Computed values

compound & symmetry & case & theory & Seebeck coefficient at 300 K (doping 1e+18 per cm³) [μV/K] & Seebeck coefficient at 300 K (doping 1e+19 per cm³) [μV/K] & Seebeck coefficient at 300 K (doping 1e+20 per cm³) [μV/K] & Seebeck coefficient at 300 K (doping 1e+21 per cm³) [μV/K] \\
\hline
tetragonal BaDy$_{2}$PdO$_{5}$ & P4/mbm, No. 127 & negative charge carriers (e⁻) & r2SCAN with spin–orbit coupling & -744 & -546 & -348 & -155 \\